Simulation summary

Crystal  Space group  Case  observed  Theory  Remark  Result
TaWMo2N4  C2  neutral W-on-Mo antisite (site 1 of 2), 24-atom cell  -  HSE06  -  density of states within about 0.4 eV of the Fermi energy 0.420 states/eV per atom
WMo3P6As2  Cm  -  -  LDA  -  density of states within about 0.4 eV of the Fermi energy 0.203 states/eV per atom
W2SnTe2S2Se2  -  two-dimensional crystal  -  PBEsol  -  density of states within about 0.4 eV of the Fermi energy 0.331 states/eV per atom
Ta6AlGe  Pm-3, no. 200  -  -  PBEsol  -  density of states within about 0.4 eV of the Fermi energy 1.053 states/eV per atom
U3Cu4Ge4  C2/m, no. 12  point defect Pb_{Ge} (6-fold site), substituted fraction x = 1/12  -  optB88-vdW  -  density of states within about 0.4 eV of the Fermi energy 1.515 states/eV per atom; spin polarization near E_F 75.08 %; net spin magnetisation per cell 21.84 Bohr magnetons; largest single-site spin moment (m_max) 2.249 Bohr magnetons
PtNi3Si5  P3m1, no. 156  -  -  LDA  -  density of states within about 0.4 eV of the Fermi energy 0.300 states/eV per atom
HfZr3N2  Cmmm, no. 65  neutral point defect H_{i}, 24 atoms per supercell  -  PBEsol  -  density of states within about 0.4 eV of the Fermi energy 0.438 states/eV per atom
ZrW2MoS8  Cm  -  -  HSE06+D3(BJ)  -  density of states within about 0.4 eV of the Fermi energy 0.158 states/eV per atom
CoCuAl3  R3m, no. 160  neutral point defect V_{Co}, 35 atoms per supercell  -  r2SCAN  -  density of states within about 0.4 eV of the Fermi energy 0.444 states/eV per atom; spin polarization near E_F -24.09 %; net spin magnetisation per cell 10.28 Bohr magnetons; largest single-site spin moment (m_max) 1.711 Bohr magnetons
NbRu2Al  Fm-3m, no. 225  -  -  r2SCAN+SOC  -  density of states within about 0.4 eV of the Fermi energy 0.075 states/eV per atom
Ti4RhPd  P4/mmm  neutral Rh vacancy, 54-atom cell  -  r2SCAN  -  density of states within about 0.4 eV of the Fermi energy 0.684 states/eV per atom
Y8C3N  R-3m  neutral Y vacancy (next to 2 C and 1 N), 24-atom cell  -  r2SCAN  -  density of states within about 0.4 eV of the Fermi energy 0.672 states/eV per atom
ZrTa3C4  I4/mmm, no. 139  -  -  optB88-vdW  -  density of states within about 0.4 eV of the Fermi energy 0.307 states/eV per atom
RhPd4  C2/m, no. 12  -  -  PBEsol  doubtful: it relaxed to a cell whose proportions differ from the given one's by over 8%  density of states within about 0.4 eV of the Fermi energy 1.668 states/eV per atom
Sc5Co2Ag  Fmmm, no. 69  neutral point defect Sc_{Co}, 32 atoms per supercell  -  vdW-DF  -  density of states within about 0.4 eV of the Fermi energy 1.129 states/eV per atom
Y4FeGe8  Pmm2, no. 25  point defect Si_{Ge} (site 1 of 8), substituted fraction x = 1/16  -  PBEsol  -  density of states within about 0.4 eV of the Fermi energy 0.560 states/eV per atom; spin polarization near E_F -8.75 %; net spin magnetisation per cell 1.59 Bohr magnetons; largest single-site spin moment (m_max) 0.686 Bohr magnetons
La5Ir2O12  C2/m, no. 12  -  -  r2SCAN+rVV10  doubtful: a missing or small moment may come from starting with too little spin, or none  density of states within about 0.4 eV of the Fermi energy 0.321 states/eV per atom
MgZr2In5  Pbam, no. 55  -  -  TM  -  density of states within about 0.4 eV of the Fermi energy 0.423 states/eV per atom
L21 Co2MnGa  -  -  ordered moment = 3 μB (L21, for Mn)  optB88-vdW  -  density of states within about 0.4 eV of the Fermi energy 0.716 states/eV per atom; spin polarization near E_F 59.14 %; largest single-site spin moment (m_max) 2.669 Bohr magnetons
Ba3Mn2CoO9  R3m, no. 160  -  -  r2SCAN  doubtful: the run may have ended in a false, metastable or unconverged electronic or spin state  density of states within about 0.4 eV of the Fermi energy 0.220 states/eV per atom; spin polarization near E_F -91.52 %
Sc5Sn3  P6_3/mcm, no. 193  -  -  HSE06  -  density of states within about 0.4 eV of the Fermi energy 0.481 states/eV per atom
TaWS2Te2  P-6m2, no. 187  -  -  rVV10  -  density of states within about 0.4 eV of the Fermi energy 0.680 states/eV per atom
SrMgAgZn  R3m, no. 160  neutral point defect Ag_{Mg}, 32 atoms per supercell  -  PBEsol  -  density of states within about 0.4 eV of the Fermi energy 0.540 states/eV per atom
AgSn2GeAs4  I-42m  -  -  mBEEF  -  density of states within about 0.4 eV of the Fermi energy 0.310 states/eV per atom